Simulation summary

HfZrO4 (HZO) [#115], substitutional Ta on the Hf site (Ta(Hf)), doped with 12.5% tantalum and biaxially strained by +1.2% in the (001) plane | PBEsol | net spin magnetisation per cell: 0.923 Bohr magnetons
BaIn2Te4 [Cccm], I substituting for Te (site 1 of 2), 1 in 16 | r2SCAN | cell parameter a: 7.275 angstrom | unit-cell edge length b: 12.23 angstrom | unit-cell edge length c: 12.35 angstrom | average distance from the impurity site to the 2 nearest atoms: 3.060 angstrom | relative change in mean atomic volume: 0.518 %
CuFrO [#63], (100)-oriented surface, 9.1 Å thick film | MS0 | electron affinity χ: 1.54 eV
cubic CaSiO3 perovskite [Pm-3m], Fe substituting for Ca, 1 in 8 | PBEsol+SOC | net spin magnetisation per cell: 3.999 Bohr magnetons | largest single-site spin moment (m_max): 3.573 Bohr magnetons | largest absolute orbital contribution to an atom's magnetic moment: 0.145 Bohr magnetons
InLiI4O12, substitutional Sn on the I site (Sn(I)) (site 2 of 2) in a sheet, 1 of 8 replaced | LDA (remark: doubtful) | ionization potential: 7.26 eV
CdPbBr2I2 [#12], neutral Br on the I site (Br(I)), pure-element reservoirs, 36-atom supercell | r2SCAN (remark: doubtful: it includes the strain energy of another functional's geometry) | formation energy E_f: -0.44 eV
Ga3GdO6 [#12] | PBEsol | mean atomic volume: 12.5 Å³/atom
GaIn3Mg12 [#123] | HSE06 | density of states N(E) averaged over approximately EF ± 0.4 eV: 0.354 states/eV per atom